Simulation summary

formula & space group & case & theory & remark & result \\
\hline
a 3-atom Mo cluster on a free monolayer of MoS2, with one top S in 16 missing & - & lowest form found, unreacted with the surface & rev-vdW-DF2 & the same calculation in r2SCAN+rVV10 missed its lab check; rests on an intact structure that is metastable against reacting with the surface; the flat form isn't level & energy per atom relative to the bulk metal 2.45 eV; binding energy per atom against free atoms (positive if bound) 4.31 eV \\
beta-Ga$_{2}$O$_{3}$ & - & N$_{O}$ defect, O site with 4 Ga ligands, mean bond length 2.01 Å, net spin moment 1 μB when the charge is 0 and 0 μB when it is -1, metastable geometry at charge 0 & DD-r²SCAN & the host also self-traps holes; from an extrapolated curve; such barriers missed their lab check, and real ones can be far lower & classical capture barrier from the configuration-coordinate curves (hole capture at charge -1) 0.46 eV \\
chlorine–krypton neutral-atom pair in isolation & - & ΔE = E$_{pair}$ − ΣE_atom, lowest electronic state identified & scalar-relativistic r²SCAN & not checked against measurements & interaction energy (1.1 Å apart) 83.29 eV; interaction energy (1.2 Å apart) 55.40 eV; interaction energy (1.3 Å apart) 37.32 eV; interaction energy (1.4 Å apart) 25.74 eV; interaction energy (1.5 Å apart) 18.26 eV; interaction energy (1.6 Å apart) 12.76 eV \\
gas-phase reaction MoCl2(OiPr)3 → MoCl2(OiPr)2 + OiPr & - & - & a collision-limit estimate on r²SCAN-D4//PBE0-D3(BJ) & not checked against measurements & log10 of an upper bound on the high-pressure rate constant in s⁻¹ (200 °C) -10.8; log10 of an upper bound on the high-pressure rate constant in s⁻¹ (300 °C) -5.4; log10 of an upper bound on the high-pressure rate constant in s⁻¹ (400 °C) -1.6 \\
hydroxylated (101) face of α-cristobalite (SiO$_{2}$) bearing 4.9 Q³ silanols per nm² & - & etch step (*CH2)(*O)2SiF + H2O(g) → (*CH2)(*O)SiF(OH) + *OH (H2O breaking the Si-O back bond; CH2 in place of one of the site's O neighbours), 1.63 nm² supercell & HSE06-D3(BJ)//r²SCAN+rVV10 with a ωB97M-V cluster correction & not checked against measurements & adsorption energy before reaction (negative if bound) -0.62 eV; reaction energy (from the separated reactants to the product) -0.01 eV \\
RuOF$_{4}$ + CH$_{3}$OH → Ru(CH$_{3}$O)(OH)F$_{4}$ (addition, gas phase) & - & - & transition-state theory with Eckart tunneling on ωB97M-V//ωB97X-D3(BJ) & not checked against measurements; spin-contaminated; needs a change of spin, so may be far slower; may be far slower at low pressure & log10 of the reaction probability per collision (100 °C, triplet path, high-pressure limit) -16.5; log10 of the reaction probability per collision (200 °C, triplet path, high-pressure limit) -13.9; log10 of the reaction probability per collision (300 °C, triplet path, high-pressure limit) -12.2; log10 of the reaction probability per collision (400 °C, triplet path, high-pressure limit) -10.9 \\
monoclinic HfO$_{2}$ & #14 & Mn$_{Hf}$ defect, charge -2, spin 5/2, about C1 symmetry, nucleus: O with 3 Hf at 2.09 to 2.15 Å and 1 Mn at 2.44 Å, 2.44 Å from the atom with the most spin & PBEsol on HSE06 geometries & - & isotropic ¹⁷O hyperfine coupling a -5.42 MHz; axial ¹⁷O hyperfine coupling b (A∥ = a + 2b) -1.17 MHz; quadrupole coupling eQVzz/h of ¹⁷O 1.31 MHz; net spin on the atom (in its Voronoi cell) 0.039 electrons \\
Si(001)-(2×1):H with one C atom in the nearest like top-layer position not directly bonded to the reaction site, which is itself not part of the H coverage & - & reaction Si2H6(g) → SiH3* + SiH3* (dissociative adsorption) at the two atoms of one dimer (bare Si and bare Si), surface cell area 2.36 nm² & transition-state theory on rev-vdW-DF2//r²SCAN+rVV10 & r2SCAN+rVV10 missed its lab check on barriers & log10 of the rate of crossing the barrier in s⁻¹ (from the gas at 1 Torr, per free site, 400 °C) 0.9; log10 of the rate of crossing the barrier in s⁻¹ (from the gas at 1 Torr, per free site, 600 °C) 1.1; log10 of the rate of crossing the barrier in s⁻¹ (from the gas at 1 Torr, per free site, 800 °C) 1.3; log10 of the rate of crossing the barrier in s⁻¹ (from the gas at 1 Torr, per free site, 1000 °C) 1.4; log10 of the rate constant of crossing the barrier in s⁻¹ (from the adsorbed state, 400 °C) 9.3; log10 of the rate constant of crossing the barrier in s⁻¹ (from the adsorbed state, 600 °C) 10.0 \\